Simulation summary

Task: estimate the r2SCAN+rVV10+SOC result for a neutral missing Sc atom (site 1 of 2) in Sc3AsTe2 (C2/c) (36-atom cell, from the pure elements) (remark: doubtful: it includes the strain energy of another functional's geometry).
Answer: ΔE_f 1.28 eV

Task: estimate the HSE12s result for Zn4BeS3Te2 (R3m).
Answer: computed band gap 1.43 eV

Task: estimate the optB88-vdW result for a (001)-oriented RuYO4 surface (P21/c) (7.2 Å film).
Answer: computed band gap 0.00 eV

Q: What does r2SCAN+D3(BJ) give for a neutral missing S atom (site 4 of 6) in Sn3TiS6Se2 (P3m1) (36-atom cell) (remark: doubtful)?
A: The computed largest gap near E_F is 0.482 eV.

Task: estimate the HSE06@PBE result for a (010)-oriented KCNS surface (Pbcm) (9.9 Å film).
Answer: EA 1.35 eV

Q: What does r²SCAN give for a (10-10)-oriented CrLiRb2I6 surface (P-3m1) (20.5 Å film)?
A: The ionisation energy is 5.47 eV.

Q: What does HSE give for Br substituting for O (3-fold site) in hexagonal InGaO3 (P63/mmc) (1 in 18)?
A: The computed largest gap near E_F is 2.252 eV and the computed energy gap between occupied and unoccupied states is 0.000 eV.
As measured, undoped InGaO3 (β-Ga2O3 type, C2/m) has a band gap of 3.3 eV (approximate).

Task: estimate the r²SCAN result for PrKO2 (R-3m).
Answer: magnetic moment per atom 0.50 μB per atom